Calculated properties

formula, space group, method, calculated least direct gap [eV], calculated band gap with spin-orbit coupling [eV]
Cu2GaAlS4, I-4, HSE06, 2.61, 2.60